Simulation summary

1. monoclinic ZrO2 (space group P2_1/c): r²SCAN electron effective mass m* 1.53 mₑ
2. C6F6 (space group P2_1/c): r²SCAN electron effective mass m* 0.70 mₑ
3. N-Nb2O5 (space group C2/m), -3.6% biaxial strain in the (001) plane, other dimensions held: PBEsol (remark: doubtful: the cell isn't fully relaxed) electron effective mass m* 0.76 mₑ [experimental value: Nb2O5 (α): electron mass = 4 m_e (oxygen-deficient, n-type, Seebeck effect)]
4. SnMg2SiN4 (space group I-4): LDA electron effective mass m* 0.27 mₑ
5. Sn2SSe, sheet, +0.75% biaxial strain in its plane: PBEsol (remark: doubtful) electron effective mass m* 0.14 mₑ
6. fcc Ar, -0.8% biaxial strain in the (111) plane: LDA electron effective mass m* 0.50 mₑ [experimental value: unstrained Ar (solid, Fm-3m): electron mass = 0.5 m_e (from Wannier series of Xe impurity, impurity exciton spectra)]
7. AlGa2P3 (space group Cm), +2% biaxial strain in the (010) plane, other dimensions held: mBJ electron effective mass m* 0.33 mₑ
8. AuRb2Cs3SbP (space group R3m): PBEsol electron effective mass m* 0.22 mₑ
9. TlK2CsCl4 (space group P2/m), +1.5% biaxial strain in the (010) plane, other dimensions held: PBEsol electron effective mass m* 0.67 mₑ
10. Cd2Mg2S2SeTe (space group Amm2): mBJ electron effective mass m* 0.27 mₑ
11. InAg3P2O8 (space group C2/m), +3% biaxial strain in the (001) plane, other dimensions held: PBEsol electron effective mass m* 0.43 mₑ
12. C6H8B2O4 (space group P-1), -1.2% biaxial strain in the (010) plane: r2SCAN+D4 electron effective mass m* 1.85 mₑ
13. CdZnPbHgS4 (space group Cm): r²SCAN electron effective mass m* 0.34 mₑ
14. Pt3SnS8 (space group C2/m), +1.2% biaxial strain in the (100) plane: r2SCAN+rVV10 electron effective mass m* 0.42 mₑ
15. CdSrCs2Sb2 (space group P-4m2): MS2 electron effective mass m* 0.15 mₑ
16. AlCo2Ta2As (space group Ama2): r²SCAN (remark: doubtful) electron effective mass m* 2.05 mₑ
17. C4H20Cl6Ir2O6 (space group P-1), -3% uniaxial strain along [100]: rVV10 (remark: doubtful) electron effective mass m* 3.37 mₑ
18. PbSiO3 (space group Pm-3m): r²SCAN electron effective mass m* 0.31 mₑ
19. VLi3O4 (space group P2/c), -3% uniaxial strain along [010]: LDA electron effective mass m* 3.03 mₑ
20. La2Ba2O5 (space group P4/mmm), on the lattice of Ba2Y2O5: PBEsol electron effective mass m* 0.65 mₑ
21. InKP2S7 (space group C2), at 1 GPa: HSE06 electron effective mass m* 1.56 mₑ
22. BiLaSrBaO6 (space group Cm): r²SCAN electron effective mass m* 0.50 mₑ
23. Zr2HfS3Se3 (space group Cm), +1.6% biaxial strain in the (001) plane, other dimensions held: r2SCAN+rVV10 (remark: doubtful) electron effective mass m* 0.71 mₑ
24. WSe2 (space group P-6m2), +3% biaxial strain in the (0001) plane, other dimensions held: r2SCAN+rVV10 electron effective mass m* 0.44 mₑ
25. β-AlAgO2: vdW-DF-C09 electron effective mass m* 0.35 mₑ
26. C12H24N2S2 (space group P-1): TASK electron effective mass m* 3.75 mₑ
27. cubic PbCsBr3 (space group Pm-3m), -3% uniaxial strain along [001]: r²SCAN electron effective mass m* 0.22 mₑ
28. K3SbO4 (space group P-43n), -4.5% biaxial strain in the (001) plane, other dimensions held: BLYP+D3 electron effective mass m* 0.49 mₑ
29. PaRbF6 (space group Cmme), at 2.5 GPa: rVV10 (remark: doubtful) electron effective mass m* 7.39 mₑ
30. ZnCdMg2Te4 (space group Cm): PBEsol electron effective mass m* 0.11 mₑ
31. GaBP2 (space group R3m): vdW-DF-C09 electron effective mass m* 0.37 mₑ
32. MnCsSb (space group P4/nmm): vdW-DF2 (remark: doubtful) electron effective mass m* 1.47 mₑ